Simulation summary

- thermal ALD of WSi2 on Si-terminated tetragonal WSi2(112) from WCl6, then SiH3Cl, doses: 10 Pa for 2 s then 100 Pa for 10 s, with 5 s purges: a mean-field microkinetic model on rev-vdW-DF2 (worse than guessing on published processes) (remark: this model missed its lab check; some by-products' volatility is assumed; whether it grows is reversed if a metal atom can join or leave the film with one halogen; saturation is unsure, as dense layers rebuild the surface; no growth of WSi2; that may be false, as this functional puts deposition too far uphill) net growth per cycle of silicon at a deposition temperature of 200 °C 0.00 atoms/nm², net growth per cycle of tungsten at a deposition temperature of 200 °C 0.00 atoms/nm²
- amorphous HfO2 with a surface OH concentration of 6.7 per nm², reaction O-Hf(NMe2)3* + H2O → O-Hf(NMe2)2(OH)* + HNMe2 (co-reactant's ligand exchange; following O-H* + Hf(NMe2)4 → O-Hf(NMe2)3* + HNMe2; the grafted Hf is bonded to one O and one OH of the surface), surface cell area 1.19 nm²: RPBE//r²SCAN+rVV10 (remark: r2SCAN+rVV10 missed its lab check on barriers; a barrierless path may exist; one patch of a glass that a learned potential made; the barrier may be largely the molecule's release from another site) E_a from the adsorbed state -0.12 eV, apparent barrier referenced to separated reactants -0.33 eV, reverse activation energy from the adsorbed products 0.55 eV, E_a,overall incl. desorption (largest energy increase from any state to a later one) 0.00 eV
- F-terminated Si(100)-(2×1) (one F per dimer atom), C atom (bonded to 3 H and N; one of 2 alike) of intact adsorbed SiMe3(NMe2), surface coverage 0.85 nm⁻²: PBEsol ΔSCF on r²SCAN+rVV10 geometries (remark: its lab check passed, but had no case like this) C 1s core-electron binding energy (CEBE) from the adsorbate-free substrate's vacuum level on a scale anchored to one measured line 291.95 eV
- amorphous In-Ga-O with In:Ga = 1:5, O atom (bonded to 3 Ga; 2.88 Å from the defect) at interstitial H (charge +1; as a hydroxyl; nearest metals Ga at 2.4 Å, Ga at 2.5 Å, In at 2.7 Å, Ga at 2.8 Å and Ga at 3.0 Å): HSE06 on r²SCAN geometries (remark: such values missed their lab check; a learned potential made the glass) NQCC C_Q for ¹⁷O 7.29 MHz